DFT results

Within PBEsol, Cu3Au-type Pt3Mg is found to have an intrinsic resistivity at 300 K of 12 micro-ohm cm. SrY3Si4 (Cm) was studied in PBEsol, where its density of states N(E) averaged over approximately E_F ± 0.4 eV equals 0.570 states/eV per atom and its E_mix (ref. YSi and SrSi, both Cmcm) equals 67.15 meV/atom. LaCuPdIn (R3m) was studied in r2SCAN, where its density of states N(E) averaged over approximately E_F ± 0.2 eV equals 0.701 states/eV per atom, its avg. Fermi velocity v_F equals 4.461 10⁵ m/s, its isotropically averaged Drude plasma energy equals 4.820 eV, its ħω_p,ab equals 5.534 eV, its Drude plasma energy ħω_p along the c axis equals 2.905 eV and its mean ρ_0 × λ over crystal directions equals 12.04 10⁻¹⁶ Ω m². Within MACE-MPA-0 (machine-learned potential), MgScNO (Pmma) is found to have an arithmetic mean of the Voigt and Reuss shear moduli of 57.53 GPa, a polycrystalline Young's modulus (Hill) of 149.8 GPa, a Poisson's ratio (Hill) of 0.302, a longitudinal sound velocity v_l (polycrystalline) of 7.855 km s⁻¹, a v_t (polycrystal) of 4.183 km s⁻¹ and a Debye temperature (elastic) of 599.0 K. Within WC, YTlSSe (P-6m2) (-2.4% uniaxial strain along [0001]) is found to have a strain energy of 3.295 meV/atom and a uniaxial normal stress (compression negative) of -1.621 GPa. Within HSE06, Cu2ZnSiO4 (I-4) is found to have a volume per atom of 11 Å³ per atom. Sc6Cr2InS3 (C2/m) was studied in r2SCAN+rVV10 (remark: not the ground state), where its formation energy per atom equals -1.0 eV per atom. Within HISS, vanadium disulfide (R3m) is found to have a highest spin moment of any atom of 1.119 μ_B.